{"formula": "the reaction MoO2(acac)2* → MoO2(acac)* + acac* on Mo(321)", "case": "acac: acetylacetonate", "xc": "rev-vdW-DF2", "remark": "this method missed its lab check; the barrier may be far too high, as the path may not begin at the reactant's lowest pose; the saddle is mainly another motion than the bond's breaking", "activation energy (Ea) relative to the adsorbed reactant state [eV]": 1.29, "ETS relative to the gas-phase reactant [eV]": -5.43}
{"formula": "(2×1)-reconstructed Si(001) slab with the remaining surface sites capped by Cl atoms", "case": "reaction SiCl4(g) → SiCl3* + Cl* (dissociative adsorption) at the two atoms of one dimer (bare Si and bare Si), periodic cell with a 2.36 nm² cross section", "xc": "rev-vdW-DF2//r²SCAN+rVV10", "remark": "not checked against measurements", "energy of adsorption of the unreacted species (exothermic taken as negative) [eV]": -0.54, "product energy relative to the isolated reactants [eV]": -1.98}
{"formula": "reaction Ti(CH3)(Cp)* → Ti(Cp)* + CH3* on Si-terminated TiSi(210) (axes b < c < a)", "xc": "harmonic transition-state theory on rev-vdW-DF2", "remark": "this method missed its lab check on barriers", "decadic logarithm of the forward rate coefficient in s⁻¹ at 200 °C": 0.7, "decadic logarithm of the forward rate coefficient in s⁻¹ at 300 °C": 3.0, "decadic logarithm of the forward rate coefficient in s⁻¹ at 400 °C": 4.6, "log10 kb (s⁻¹ per site, unit coverages) at 300 °C": 8.8}
{"formula": "Ta(HN(CH3)2)(N(CH3)2)N adsorbed on N-terminated ε-TaN(10-11)", "xc": "r²SCAN+rVV10//rev-vdW-DF2", "remark": "the same calculation in rev-vdW-DF2 missed its lab check", "formation energy ΔEf with respect to solid tantalum and gaseous CH4, NH3 and H2 [eV]": -0.31}
{"formula": "diamond-cubic Ge", "case": "point defect Nb_{Ge}", "xc": "r2SCAN meta-GGA", "remark": "this charge state isn't settled", "Bader charge on Nb for defect charge state q = -2 [e]": 0.88}
{"formula": "t-ZrO2 (space group P42/nmc) with uncompensated vacancies on 3.12% of the O sublattice", "case": "epitaxially matched to polar-phase (001) at +2% in-plane biaxial strain, oriented to minimize its own energy, Zr32O62 cell", "xc": "DFT-LDA", "remark": "not checked against measurements", "minimum pseudocubic lattice parameter [Å]": 4.965, "intermediate axis length of the pseudocubic unit cell [Å]": 5.118, "largest pseudocubic lattice parameter [Å]": 5.316}
{"formula": "InP", "sg": "F-43m", "case": "Zr_In at the (111) intrinsic stacking fault, charge state +1, relative to its bulk site on the lower-energy side of the polar fault", "xc": "PBEsol on rescaled r²SCAN geometries (VASP)", "remark": "not checked against measurements; uncertain by about 0.005 eV from the potential step across the fault", "site energy at 0.4 Å from the fault center toward the cation face (hexagonal stacking) [eV]": -0.077, "relative energy of the site in a hexagonally stacked layer 3.0 Å from the fault centre towards the anion-terminated face [eV]": -0.041}
{"formula": "amorphous InGaZnO4 of low density (4.75 g/cm³)", "case": "O atom (bonded to 1 In, 1 Ga and 2 Zn; to 1 In, 1 Ga and 1 Zn without the defect; 3.09 Å from the defect) at interstitial H (charge -1; as H on metal; nearest metals Ga at 1.6 Å, In at 2.6 Å, Zn at 2.7 Å, In at 3.4 Å and Ga at 3.6 Å)", "xc": "HSE06 on r²SCAN geometries", "remark": "such values missed their lab check; a learned potential made the glass; usually not the lowest form at this charge", "¹⁷O quadrupolar coupling constant C_Q [MHz]": 3.00}
{"formula": "2H-MoTe2 (monolayer, free-standing), defect: OH_Te", "xc": "dielectric-dependent range-separated hybrid r²SCAN", "q at EF = E_VBM + Eg/2 [e]": 1, "largest stable q (signed) [e]": 1, "minimum stable defect charge q_min [e]": -1}
{"formula": "RhSi", "sg": "Pnma", "case": "point defect C_{i}", "xc": "r²SCAN + defect scattering theory", "remark": "not checked against measurements; only the initial slope, as a whole at.% may add far less; another form has nearly the same energy", "Tr(Δρ0)/(3c) (c → 0) [μΩ cm per at.%]": 225, "dilute-limit defect resistivity per at.% for current along a [μΩ cm per at.%]": 486, "b-axis residual resistivity per atomic percent in the dilute limit [μΩ cm per at.%]": 34.8, "c-axis residual resistivity per atomic percent in the dilute limit [μΩ cm per at.%]": 155}
{"formula": "initially bare Ru(0001), after adsorbing 11.9 S per nm²", "case": "reaction 1/2 S2(g) → S(surface), 0.76 nm² cell", "xc": "RPBE//r²SCAN+rVV10", "remark": "r2SCAN+rVV10 missed its lab check; a rebuilt layer, which a real surface needn't reach", "mean energy of reaction for building up this coverage from zero [eV]": -1.74, "mean energy change of the reaction on going from 7.9 nm⁻² to this coverage [eV]": -0.40}
{"formula": "amorphous In-Zn-O with In:Zn = 1:2", "case": "O atom (bonded to 2 In and 2 Zn; 2.60 Å from the defect) at an O vacancy holding two H (charge 0; as two H on metals; the missing O was bonded to 4 In; nearest metals In at 2.3 Å, In at 2.6 Å, In at 2.6 Å, In at 2.8 Å and Zn at 3.0 Å)", "xc": "HSE06 on r²SCAN geometries", "remark": "such values missed their lab check; a learned potential made the glass; the sign means little, as η is near 1", "¹⁷O quadrupolar coupling constant C_Q [MHz]": -2.88}
{"formula": "hydroxylated monoclinic HfO2 (-111) facet with 2.3 terminal OH and 2.3 μ-OH groups per nm²", "case": "surface Hf atom (bonded to 6 O, and to N of the adsorbate; 1.5 Å below the adsorbate-free surface's top heavy atom) beside the adsorbed product of the step O-Hf(NEt2)3* + H2O → O-Hf(NEt2)2(OH)* + HNEt2 (earlier: Hf(NEt2)4 binds at O-H and loses NEt2 as HNEt2), coverage 0.76 × 10¹⁴ cm⁻²", "xc": "r²SCAN on r²SCAN+rVV10 geometries", "remark": "the product may have lower forms", "ground-state Bader charge of Hf [e]": 2.65, "Bader charge on core-ionised Hf, counting the hole's positive charge [e]": 2.76}
{"formula": "CH3NHCH adsorbed on Ir(111)", "xc": "rev-vdW-DF2", "closest C(ads)–Ir(surf) contact [Å]": 2.06, "closest N(ads)–Ir(surf) contact [Å]": 2.14, "r(C–H) within the adsorbate [Å]": 1.10, "r(C–N) within the adsorbate [Å]": 1.48, "r(N–H) within the adsorbate [Å]": 1.03}
{"formula": "three-coordinate N bonded to three C atoms in place of a dangling-bond Si near the boundary between SiO2 and the ±(0001) faces of 4H-SiC", "case": "depth 0.8 Å in the 4H-SiC, SiO2 on Si-face (0001), interface 1", "xc": "TASK", "remark": "one site in one model; the same calculation in HSE06 missed its lab check", "thermodynamic transition level ε(+1/0) relative to the 4H-SiC valence band maximum [eV]": 0.54, "thermodynamic transition level ε(0/-1) relative to the 4H-SiC valence band maximum [eV]": 2.72}
{"formula": "unsupported 8-cation-layer ZrO2 (101) slab cleaved from the centrosymmetric orthorhombic Pbcn phase", "case": "indexing cell: 5.0 × 5.6 × 5.2 Å, adsorbates: none", "xc": "r²SCAN on r²SCAN+rVV10 geometries", "remark": "not checked against measurements", "E_rel of the parent crystal (reference: bulk monoclinic P21/c) [meV per cation]": 125.9}